Computed values

Ta2N (space group P-31m, trigonal), additional atom of aluminum, in a N site, the original N pushed off it by r2SCAN meta-GGA => Bader charge of Al 0.72 e, magnetic moment of Al 0 μB, relaxation volume 18.3 Å³, shortest Al-Ta distance 2.37 Å, shortest Al-N distance 2.72 Å
sapphire (Al2O3), calcium at the aluminum position (CaAl), charge +1, spin 1, about C1 symmetry, nucleus: O with 4 Al at 1.87 to 2.16 Å and 1 O at 2.14 Å, with the most spin, mean of 2 alike by PBEsol on HSE06 geometries => isotropic ¹⁷O hyperfine coupling a -17.4 MHz, axial ¹⁷O hyperfine coupling b (A∥ = a + 2b) -29.8 MHz, quadrupole coupling eQVzz/h of ¹⁷O -5.74 MHz, net spin on the atom (in its Voronoi cell) 0.371 electrons